First-principles data

WO3 (Cmcm) / r2SCAN / lowest optical-branch frequency at the BZ center (negative for an imaginary mode) 71.33 1/cm
Ti$_2$GeO$_6$ (C222) / SevenNet-l3i5 (machine-learned potential) / lowest optical-branch frequency at the BZ center (negative for an imaginary mode) -31.90 1/cm
wurtzite cadmium sulfide (P6$_3$mc) / LDA (remark: doubtful: the cell may not be fully relaxed) / lowest optical-branch frequency at the BZ center (negative for an imaginary mode) 41.94 1/cm
half-Heusler yttrium platinum antimonide, (001) plane strained biaxially by +1% / PBEsol / lowest optical-branch frequency at the BZ center (negative for an imaginary mode) 127.2 1/cm
ScNbCl8 (P2) / SevenNet-l3i5+D3(BJ) (machine-learned potential) / lowest optical-branch frequency at the BZ center (negative for an imaginary mode) 42.64 1/cm
CoPt$_2$Fe (I$\bar{4}$m2) / EAM (force field) / lowest optical-branch frequency at the BZ center (negative for an imaginary mode) 125.1 1/cm
YbSi (Cmcm), +0.8% [100] uniaxial strain / r2SCAN / lowest optical-branch frequency at the BZ center (negative for an imaginary mode) 83.78 1/cm
MoSiAs (P4/nmm), at the lattice parameters of NbSiAs / r2SCAN / lowest optical-branch frequency at the BZ center (negative for an imaginary mode) 111.4 1/cm
Cr$_2$HF (P$\bar{4}$m2) / MACE-MPA-0 (machine-learned potential) (remark: not the ground state; doubtful: it relaxed to a cell whose proportions differ from the given one's by over 8%) / lowest optical-branch frequency at the BZ center (negative for an imaginary mode) -118.0 1/cm
AuSn$_3$ (Pm$\bar{3}$m) / PET-OMAD-S (machine-learned potential) / lowest optical-branch frequency at the BZ center (negative for an imaginary mode) -26.20 1/cm
CdCoO2 (P-4m2) / LDA (remark: not the ground state) / lowest optical-branch frequency at the BZ center (negative for an imaginary mode) 90.56 1/cm
GeSi$_7$ (P$\bar{4}$3m), -2.25% biaxial strain parallel to (001), zero out-of-plane strain / Tersoff (force field) / lowest optical-branch frequency at the BZ center (negative for an imaginary mode) 199.3 1/cm
InGaSSe (P3m1), +3.6% biaxial strain parallel to (0001), zero out-of-plane strain / MACE-MPA-0+D3(BJ) (machine-learned potential) / lowest optical-branch frequency at the BZ center (negative for an imaginary mode) 18.73 1/cm
MnNi4 (I4/mmm) / PET-OMat-S (machine-learned potential) / lowest optical-branch frequency at the BZ center (negative for an imaginary mode) 127.7 1/cm
SnZrTe3 (R3m) / SevenNet-l3i5 (machine-learned potential) / lowest optical-branch frequency at the BZ center (negative for an imaginary mode) -29.53 1/cm
Ga$_2$PAs (P3m1), -3% biaxial strain parallel to (10$\bar{1}$0), zero out-of-plane strain / PET-OMat-S (machine-learned potential) / lowest optical-branch frequency at the BZ center (negative for an imaginary mode) 52.00 1/cm
ilmenite-type lithium niobate (R$\bar{3}$), (0001) plane strained biaxially by -2.4% / PBEsol / lowest optical-branch frequency at the BZ center (negative for an imaginary mode) 171.3 1/cm
SnHgSeTe (Pmm2) / PET-MAD-S 1.6 (machine-learned potential) / lowest optical-branch frequency at the BZ center (negative for an imaginary mode) 38.55 1/cm
TiRuIrAl (P4mm), at 6 GPa / PBEsol / lowest optical-branch frequency at the BZ center (negative for an imaginary mode) 150.7 1/cm
Ga4TeSe2S (P3m1), -3.6% biaxial strain in the (0001) plane, other dimensions held / PBE+D3(BJ) / lowest optical-branch frequency at the BZ center (negative for an imaginary mode) 23.29 1/cm
In$_2$AlGaSe$_6$ (Cm) / MACE-MPA-0+D3(BJ) (machine-learned potential) / lowest optical-branch frequency at the BZ center (negative for an imaginary mode) 33.38 1/cm
Ta$_3$V$_3$C$_2$N (P3) / SevenNet-l3i5 (machine-learned potential) / lowest optical-branch frequency at the BZ center (negative for an imaginary mode) 105.2 1/cm
gallium antimonide, (110) plane strained biaxially by +0.8% / MACE-MPA-0+D3(BJ) (machine-learned potential) / lowest optical-branch frequency at the BZ center (negative for an imaginary mode) 205.8 1/cm
Na5Cl4Br (I4/mmm) / PET-OMat-S (machine-learned potential) / lowest optical-branch frequency at the BZ center (negative for an imaginary mode) 44.34 1/cm
MgZnO$_2$ (P3m1), (0001) plane strained biaxially by +0.5% / PBE / lowest optical-branch frequency at the BZ center (negative for an imaginary mode) 130.1 1/cm / orientationally averaged electronic relative permittivity ε$_r$,∞ 3.779
hcp La (P63/mmc) / PBEsol / lowest optical-branch frequency at the BZ center (negative for an imaginary mode) 32.61 1/cm
δ′-LiAl$_3$ (Pm$\bar{3}$m) / LDA / lowest optical-branch frequency at the BZ center (negative for an imaginary mode) 218.3 1/cm
TiCrCo2Sb2 (R3m) / SevenNet-0 (machine-learned potential) / lowest optical-branch frequency at the BZ center (negative for an imaginary mode) 73.32 1/cm
Mn$_2$CrCo (Pmm2) / PET-OMat-S (machine-learned potential) / lowest optical-branch frequency at the BZ center (negative for an imaginary mode) 140.5 1/cm
Ga$_5$Al$_3$As$_2$Sb$_6$ (Pm) / PET-OMat-S+D3(BJ) (machine-learned potential) / lowest optical-branch frequency at the BZ center (negative for an imaginary mode) 34.57 1/cm
AlGaP$_2$ (P3m1) / PBEsol / lowest optical-branch frequency at the BZ center (negative for an imaginary mode) 85.76 1/cm / orientationally averaged electronic relative permittivity ε$_r$,∞ 9.459 / n$_{avg}$ (long-wavelength limit, mean over directions) 3.075
HfNb (P2$_1$/m) / PBEsol / lowest optical-branch frequency at the BZ center (negative for an imaginary mode) 68.76 1/cm